Relaxed structures from a DFT study of gaseous BMe3(PMe3); name: trimethyl(trimethylphosphine)boron

They can include metastable forms and fragments. An ion may have rearranged or come apart. Learned potentials proposed many of the starting structures.

The neutral form of BMe3(PMe3) (1 B, 6 C, 18 H and 1 P atoms, singlet), relaxed in ωB97X-D3(BJ):
26
pbc="F F F"
B -0.941 0.048 0.59
C -1.017 1.564 1.186
H -0.185 1.825 1.864
H -1.07 2.351 0.411
H -1.941 1.662 1.784
C -2.144 -0.281 -0.461
H -2.085 -1.287 -0.914
H -3.106 -0.245 0.081
H -2.231 0.448 -1.288
C -0.793 -1.083 1.756
H 0.046 -0.906 2.452
H -0.692 -2.115 1.374
H -1.709 -1.075 2.373
C 0.788 1.145 -1.822
P 0.718 -0.036 -0.45
C 2.213 0.299 0.517
C 1.025 -1.648 -1.22
H 0.684 2.164 -1.424
H 1.734 1.065 -2.379
H -0.054 0.954 -2.503
H 2.136 1.302 0.96
H 3.119 0.242 -0.104
H 2.283 -0.433 1.334
H 1.073 -2.416 -0.435
H 1.963 -1.651 -1.793
H 0.187 -1.891 -1.888

The cation of BMe3(PMe3) (1 B, 6 C, 18 H and 1 P atoms, charge +1, doublet), relaxed in ωB97X-D3(BJ):
26
pbc="F F F"
B -0.901 -0.226 0.479
C -1.069 1.728 1.224
H -0.15 1.808 1.813
H -1.141 2.308 0.3
H -1.997 1.576 1.782
C -2.18 -0.286 -0.443
H -2.196 -1.291 -0.91
H -3.114 -0.21 0.134
H -2.217 0.445 -1.264
C -0.79 -1.042 1.824
H 0.048 -0.77 2.484
H -0.643 -2.106 1.55
H -1.721 -1.009 2.411
C 0.771 1.183 -1.801
P 0.789 -0.063 -0.502
C 2.216 0.261 0.545
C 1.069 -1.655 -1.3
H 0.684 2.188 -1.366
H 1.703 1.128 -2.381
H -0.08 1.006 -2.473
H 2.125 1.247 1.022
H 3.134 0.243 -0.06
H 2.285 -0.51 1.325
H 1.119 -2.447 -0.54
H 2.014 -1.633 -1.863
H 0.242 -1.873 -1.99

The neutral form of BMe2(PMe3) (1 B, 5 C, 15 H and 1 P atoms, doublet), relaxed in ωB97X-D3(BJ):
22
pbc="F F F"
B 0.635 0.483 0.954
C 1.381 -0.51 1.958
H 2.372 -0.11 2.238
H 0.826 -0.624 2.909
H 1.55 -1.529 1.568
C 0.392 2.014 1.339
H -0.075 2.626 0.549
H 1.347 2.507 1.598
H -0.248 2.115 2.237
C -1.962 -0.863 -0.328
P -0.247 -0.223 -0.515
C -0.454 0.965 -1.873
C 0.593 -1.66 -1.241
H -1.961 -1.664 0.426
H -2.366 -1.253 -1.276
H -2.606 -0.05 0.036
H -1.037 1.826 -1.515
H -0.984 0.502 -2.719
H 0.531 1.323 -2.202
H 0.029 -2.05 -2.101
H 1.605 -1.373 -1.558
H 0.677 -2.451 -0.482

The cation of BMe2(PMe3) (1 B, 5 C, 15 H and 1 P atoms, charge +1, singlet), relaxed in ωB97X-D3(BJ):
22
pbc="F F F"
B 0.123 -1.237 -0.136
C -1.145 -2.128 -0.127
H -1.443 -2.217 0.939
H -2.02 -1.708 -0.646
H -0.96 -3.152 -0.482
C 1.59 -1.729 -0.242
H 1.789 -1.81 -1.331
H 2.368 -1.068 0.169
H 1.723 -2.747 0.156
C 0.448 1.179 1.692
P -0.108 0.704 0.046
C 0.907 1.566 -1.164
C -1.812 1.239 -0.151
H 1.497 0.88 1.831
H 0.363 2.269 1.813
H -0.171 0.684 2.454
H 0.577 1.307 -2.181
H 0.815 2.652 -1.022
H 1.959 1.272 -1.043
H -1.885 2.327 -0.008
H -2.448 0.734 0.59
H -2.168 0.984 -1.16

The anion of BMe2(PMe3) (1 B, 5 C, 15 H and 1 P atoms, charge -1, singlet), relaxed in ωB97X-D3(BJ):
22
pbc="F F F"
B 0.711 0.511 0.94
C 1.383 -0.475 2.038
H 2.372 -0.087 2.358
H 0.785 -0.569 2.971
H 1.551 -1.506 1.672
C 0.393 2.02 1.438
H -0.098 2.652 0.673
H 1.329 2.542 1.726
H -0.258 2.059 2.338
C -1.997 -0.96 -0.704
P -0.204 -0.188 -0.449
C -0.465 1.071 -1.78
C 0.628 -1.706 -1.104
H -2.099 -1.817 -0.016
H -2.216 -1.302 -1.737
H -2.74 -0.197 -0.416
H 0.136 1.959 -1.541
H -1.527 1.342 -1.908
H -0.104 0.657 -2.736
H 0.05 -2.625 -0.907
H 0.742 -1.605 -2.196
H 1.63 -1.776 -0.657
